{"formula": "a regular Si-O bond near the interface of amorphous SiO2 on β-Ga2O3(-201)", "case": "1.7 Å into the amorphous SiO2 from interface 1, total charge 0, reaction: Si-O + H2 → Si-H + H-O", "xc": "r2SCAN+rVV10 + transition-state theory with a kT/h prefactor", "remark": "one path at one site in one model; the bonds that change differ from those named; an end point may not be fully relaxed; more than one step, with one saddle converged; not checked against measurements", "log10 of the backward rate constant in s⁻¹, including ZPE correction, at 125 °C": -6.4, "log10 of the backward rate constant in s⁻¹, including ZPE correction, at 400 °C": 1.7}